Simulation summary

crystal	space group	case	method	hole eff. mass (directional harmonic avg.) [m₀]
AlSi2TaO8	I-4m2	at the lattice parameters of ScSi2TaO8	PBEsol	2.198